[rev-vdW-DF2] trigonal Mo2 S2 Se1 Te1 (space group P3m1, no. 156), +1% [112̄0] uniaxial strain (remark: doubtful): calculated band gap = 0.20 eV
[PBE+D3(BJ)] Bi1 Cl6 Sb1, ultrathin sheet: energy of formation = -0.97 eV per atom